{"formula": "PdAuAl2", "sg": "Fm-3m", "xc": "r2SCAN", "spin polarization of the current (negative for minority spin) [%]": 0.00, "smallest principal value of the plasma frequency tensor [eV]": 7.75, "highest Drude plasma frequency along any direction [eV]": 7.75, "product of bulk resistivity and electron mean free path [10⁻¹⁶ Ω m²]": 10.7, "minimum ρλ over the transport axes [10⁻¹⁶ Ω m²]": 10.7, "highest ρλ among the transport axes [10⁻¹⁶ Ω m²]": 10.7}
{"formula": "Re2PS4I2", "sg": "P-1", "xc": "vdW-DF-cx", "ρ_calc [g/cc]": 5.36, "ΔE vs. competing phases [meV atom⁻¹]": 32}